DFT results

| Crystal | Symmetry | System | Method | Remark | On-site force constant of Ni (in any direction) [eV/Å²] |
|---|---|---|---|---|---|
| C | Fd-3m | Ni on C's site, charge +2 | HSE06 | from a small supercell, whose images affect the defect strongly | 32.4 |